compound	space group	method	result
ScNiIn₂	Cmcm, No. 63	r2SCAN	nearest-neighbour Ni–In distance 2.61 Å; nearest-neighbour Sc–Ni distance 2.78 Å
TiAu₃Al	Pm3̄m, No. 221	r2SCAN	orbital-resolved DOS at EF for Ti 3d (eV⁻¹ per Ti atom) 1.79; orbital-resolved DOS at EF for Au 5d (eV⁻¹ per Au atom) 0.13; orbital-resolved DOS at EF for Al 3p (eV⁻¹ per Al atom) 0.37
NH4Cl·NH3	Pca21	r2SCAN+rVV10	VB1–VB2 splitting 0.00 eV
TiCd	P4/nmm, No. 129	r2SCAN	plasma frequency 4.21 eV; root-mean-square Fermi velocity 4.57 ×10⁵ m/s; resistivity–mean free path product (ρλ) 16.0 ×10⁻¹⁶ Ω m²; lowest plasma frequency ωp 3.78 eV; highest plasma frequency ωp in any direction 4.41 eV; resistivity–mean free path product along the best axis 14.4 ×10⁻¹⁶ Ω m²
Ba₅La₃Ga₄O₁₆	P1, No. 1	r2SCAN	Ba 5p PDOS per atom integrated over occupied states 5.9; DOS-weighted average of E − EF over occupied Ba 5p states -10.48 eV; La 5d PDOS per atom integrated over occupied states 1.2; DOS-weighted average of E − EF over occupied La 5d states -1.96 eV; La 4f PDOS per atom integrated over occupied states 0.2; DOS-weighted average of E − EF over occupied La 4f states -1.10 eV
Co2Ga3	P-3m1	r2SCAN	density of states at the Fermi energy 0.62 per eV per atom
CaRh₃Sn₆	Cmcm, No. 63	r2SCAN	nearest-neighbour Rh–Sn distance 2.53 Å; nearest-neighbour Ca–Sn distance 3.35 Å
CeAu₂In₄	Pnma, No. 62	r2SCAN	magnetization M 0.08 μ_B/atom
SrAg₂MnV₂O₈	C2/c, No. 15	HSE06	maximum magnitude of the atomic-sphere moment μ(Mn) 4.18 Bohr magnetons
LiYbAs	Pnma, No. 62	r2SCAN	avg. Bader charge (Li) 0.85 e; avg. Bader charge (Yb) 1.33 e; avg. Bader charge (As) -2.18 e
HfZrNbAu	P4mm, No. 99	r2SCAN	imaginary part of the interband dielectric function at 3 eV 13; imaginary part of the interband dielectric function at 5 eV 11
Zr2NbPt9	P4/mmm	r2SCAN	orbital-resolved DOS at EF for Zr 4d (eV⁻¹ per Zr atom) 0.44; orbital-resolved DOS at EF for Nb 4d (eV⁻¹ per Nb atom) 2.24; orbital-resolved DOS at EF for Pt 5d (eV⁻¹ per Pt atom) 0.18